CdI2-type HfS2 / r2SCAN+rVV10 (remark: doubtful: it includes the strain energy of another functional's geometry) / formation energy from the elements: -1.88 eV atom⁻¹
YSc5N6 (yttrium scandium nitride) in P-3m1, neutral missing scandium atom (site 2 of 3), 36 atoms per supercell / GGA-PBEsol / avg. 1NN radial relaxation around the defect (+ outward, − inward): 0.164 Å / maximum displacement of a host atom from its unrelaxed position: 0.166 Å
Pt2Ni3 in C2/m, (001) surface, 8.4 Å film / GGA-PBE / theoretical E_gap: 0.00 eV
GeBiSbTe4, 2D sheet / HSEsol (remark: doubtful) / electron affinity χ: 4.16 eV
ordered WS1.5Se0.5 in Cm / PBE+D3(BJ) / lattice constant a: 25.25 Å / b-axis lattice constant: 3.184 Å / unit-cell parameter c: 5.509 Å / density: 8.342 g/cm3 / average nearest-neighbor distance: 2.427 Å / conventional-cell β: 102.5 deg
VS2 in P-3m1 / r2SCAN meta-GGA / N(E) within ~0.2 eV of E_F: 0.677 states/eV per atom / average band velocity magnitude at E_F: 3.412 10⁵ m/s
alpha-CdSO4 in Pmn21, (100) surface, 9.8 Å film / SevenNet-l3i5 (machine-learned potential) / E_surf: 0.32 J m⁻²
(11-20)-oriented InAlPSb surface in R3m, 8.4 Å thick / r2SCAN meta-GGA / electron affinity χ: 4.01 eV
K in Im-3m, (110) surface, 14.8 Å film / r2SCAN meta-GGA (remark: doubtful: the k-mesh, or the interpolation on it, may be too coarse) / E_vac − E_F: 2.40 eV [experiment: work function = 2.39 eV (single crystal, (110) face)]
Fe2CoNi in P4/mmm / AM05 (remark: doubtful: it includes the strain energy of another functional's geometry) / formation energy from the elements: 0.01 eV atom⁻¹
FeNi in R-3m, (11-20) surface, 5.0 Å film / DFT-LDA / N(E) within ~0.2 eV of E_F: 1.118 states/eV per atom / spin polarization around the Fermi energy: -67.04 % / maximum site-projected spin moment: 3.127 μ_B
BiSbSTe2 in R3m / LDA (VWN) / conduction-band effective mass: 0.20 m0
θ-Al2O3 in C2/m, N substituting for O (site 2 of 3), 5.56% N / HSE06@PBE (remark: doubtful) / theoretical width of the largest electronic gap close to E_F: 3.546 eV [experiment: undoped Al2O3 (θ, C2/m): band gap = 7.4 eV]
ordered WSe1.25Te0.75 in Pm, iron dopant on a tungsten site (site 2 of 4), 1 out of 8 / rVV10 / substitution energy: 1.42 eV
Cs2NaAlCl6 (cesium sodium aluminum chloride) in Fm-3m, neutral missing chlorine atom, 30 atoms per supercell / GGA-PBEsol / maximum displacement of a host atom from its unrelaxed position: 0.088 Å
ordered InSe0.75S0.25 in P3m1, neutral missing indium atom (site 2 of 4), 32 atoms per supercell / PBE+D3(BJ) / avg. 1NN radial relaxation around the defect (+ outward, − inward): -0.755 Å / maximum displacement of a host atom from its unrelaxed position: 1.330 Å